CsMo3Te3 (P63/m): calculated and measured properties

Lattice constant a
- calculated, r2SCAN: 10.34 Å
- lab: 10.08 Å
- lab: 10.086 Å (Tl2Mo6Se6 type, single crystal, X-ray diffraction)

Lattice constant c
- calculated, r2SCAN: 4.608 Å
- lab: 4.596 Å